First-principles data

Compound  Space group  System  Theory  Remark  Result  expt.
VGe2  I4/mmm  -  SCAN  doubtful: it includes the strain energy of another functional's geometry  formation energy -0.20 eV/atom  -
Ca2Fe2N3  C2/m  -  PET-OMat-S (machine-learned potential)  -  bulk modulus 94 GPa  -
NaAg2AlCl6  R3  (10-10) biaxial strain, ε = +2.4%  r2SCAN  -  lattice constant c 17.74 Å; density 3.493 g/cm³; mean distance to the nearest neighbour 2.434 Å; shortest distance from Ag to its first shell of neighbours 2.604 Å; longest distance from Ag to its first shell of neighbours 3.064 Å; strain normal to the (10-10) plane -2.325 %  -
C14H8Se2  P2_1/c  -  r2SCAN+D3(BJ)  -  shortest distance from Se to its first shell of neighbours 1.880 Å; longest distance from Se to its first shell of neighbours 1.885 Å  -
Te3Se4  C2/m  at 4.5 GPa  r2SCAN+D3(BJ)  -  computed band gap 0.00 eV  -
Mo3GaC2  P6_3/mmc  -  PET-OMAD-S (machine-learned potential)  -  volume 12.0 Å³/atom  -
HfSiO4  F-43m  -  evGW0@r2SCAN  -  computed band gap 7.43 eV  HfSiO4 (amorphous): band gap 6.0 eV
Sr2Rh2GeSi  P4mm  (001) biaxial strain, ε = -1%  LDA  doubtful: it relaxed to a cell whose proportions differ from the given one's by over 8%  volume 22.3 Å³/atom  -
BeAs2  C2/c  P = 8 GPa  TM  doubtful  electron effective mass 0.37 m_e  -
Ni3PdTe8  C2/m  -  r2SCAN  doubtful: it includes the strain energy of another functional's geometry  formation energy -0.25 eV/atom  -
HfNi7  P-6m2  [1-100]–[0001] shear strain: +2.4%  vdW-DF2  -  density of states within about 0.2 eV of the Fermi level 1.668 states/eV per atom; spin polarisation near the Fermi level -23.36 %; largest spin moment on one atom 0.145 μB  -
Ag2Cu3  R-3m  -  r2SCAN  -  bulk modulus 128 GPa  -
AuCu3Sn4  C2/m  -2.4% (100) biaxial strain, out-of-plane dimension fixed  PBEsol  -  density of states within about 0.2 eV of the Fermi level 0.305 states/eV per atom; energy relative to the unstrained cell 16.47 meV/atom; mean in-plane stress, positive in tension -5.839 GPa  -
NiAs-type NbS  -  initial structure: NiAs type  r2SCAN  -  density of states within about 0.2 eV of the Fermi level 0.657 states/eV per atom; mean Fermi velocity 5.362 10⁵ m/s; shear modulus (Hill average) 105.8 GPa; Young's modulus (Hill average) 267.1 GPa; elastic constant C11 265.8 GPa; elastic constant C12 131.0 GPa  -
Zn2SSe  Cm  -  Stillinger-Weber (force field)  -  energy relative to the Cm order with 44% unlike pairs 0.685 meV/atom  -
ZrSnSi2O8  I-4  (001) biaxial strain, ε = +1.5%  PBEsol  -  median energy of the optical transitions 8.995 eV; energy relative to the unstrained cell 5.792 meV/atom; mean in-plane stress, positive in tension 6.493 GPa  -
Pd2AlPb3  Fmm2  -  optB88-vdW  -  density of states within about 0.2 eV of the Fermi level 0.389 states/eV per atom  -
Mo2IrO6  P-3m1  -  PBEsol  not the ground state  density of states within about 0.2 eV of the Fermi level 0.336 states/eV per atom; spin polarisation near the Fermi level -46.74 %; largest spin moment on one atom 1.289 μB  -
O  P4_2/mnm  -  HSE06+D3  -  magnetic moment 1.00 μB/atom  -
PdNi4Cu4In3  P3m1  -  BLYP  doubtful: it includes the strain energy of another functional's geometry  formation energy 0.08 eV/atom  -
Sr2Y2O5  P4/mmm  -  PBEsol  -  volume 16.6 Å³/atom  -
Co2AlSi2  P-3m1  (0001) biaxial strain, ε = -1%  PBEsol  -  volume 11.9 Å³/atom  -
Au2I4BrCl  Pm  -  r2SCAN  doubtful  mean distance to the nearest neighbour 2.564 Å  -
ZrMn6GaSi5  P-6m2  -  HSE06  -  magnetic moment 1.65 μB/atom  -